Calculations on AuCuAg2 (P4/mmm) with r²SCAN+SOC (remark: doubtful: it includes the strain energy of another functional's geometry) yield a mixing enthalpy with respect to Pm-3m AuCu3 and Pm-3m AuAg3 of 65.44 meV/atom.